- Y2Ru2In in Immm, (011) surface, ending in half a plane of In over YRu: r2SCAN work function 3.8 eV
- cubic Ti3Sb(100) slab, top layer Ti2Sb, then Ti: r2SCAN work function 3.8 eV
- YTiGe(001) slab in P4/nmm, top layer Y, then Ge: r2SCAN work function 2.8 eV
- ZrIr(110) slab in Pm-3m, top layer ZrIr, then ZrIr: r2SCAN work function 3.8 eV
- Au3SnSb2(110) slab in I4/mmm, top layer Au3SnSb2, then Au3SnSb2: r2SCAN work function 4.5 eV
- BiAlS2(100) slab in C2/c, top layer half a plane of Bi, then S: r2SCAN work function 3.6 eV
- NiPt2O6 in P-31m, (0001) surface, ending in half a plane of Ni over 3 O: r2SCAN work function 6.5 eV
- MnAu in P4/mmm, (100) surface, ending in half a plane of Au over Mn: r2SCAN work function 4.4 eV
- GdNi4P2 in P42/mnm, (110) surface, ending in Gd2P2 over 2 Ni: r2SCAN work function 2.8 eV
- Sc2Pd2In(100) slab in P4/mbm, top layer Pd, then Sc: r2SCAN work function 3.9 eV
- ErCu4Al8(100) slab in I4/mmm, top layer ErAl4, then Al: r2SCAN work function 4.0 eV
- NbP(101) slab in I41md, top layer half a plane of P, then P and Nb: r2SCAN work function 5.2 eV
- Ti5Si4 in P41212, (100) surface, ending in Si over half a plane of Ti and Ti2Si: r2SCAN work function 4.2 eV
- Ti5In2Sn(001) slab in I4/mmm, top layer 2 In, then 2 Ti: r2SCAN work function 4.5 eV
- YPdZn2(021) slab in Cmcm, top layer Y, then Zn: r2SCAN work function 3.2 eV
- simple cubic Sb(210) slab, top layer half a plane of Sb, then Sb: r2SCAN+rVV10 work function 4.4 eV [measured: Sb (rhombohedral, R-3m): work function = 4.6 eV]
- Li2Sn5(100) slab in P4/mbm, top layer Sn, then Li: r2SCAN work function 4.0 eV
- Sc2CoAl4Ge2(103) slab in I4/mmm, top layer Sc, then Al: r2SCAN work function 3.3 eV
- Sc2Mn3Ru in C2/m, (001) surface, ending in half a plane of Ru over Sc: r2SCAN work function 3.1 eV
- Co3Pt5(110) slab in Cmmm, top layer half a plane of CoPt, then 2 Pt: r2SCAN work function 5.0 eV
- LaMgGa(10-10) slab in P-62m, top layer La, then Ga: r2SCAN work function 2.7 eV
- Ti6ON2 in P-31m, (0001) surface, ending in 3 Ti over ON2: r2SCAN work function 4.9 eV
- Zr5FeSb3(0001) slab in P63/mcm, top layer Zr (out of Zr2Fe), then Zr3Sb3, Zr2Fe and Zr3Sb3: r2SCAN work function 3.2 eV
- ZrAl3-type MnPd3(101) slab, top layer half a plane of Pd, then Mn, Pd and Pd: r2SCAN work function 4.3 eV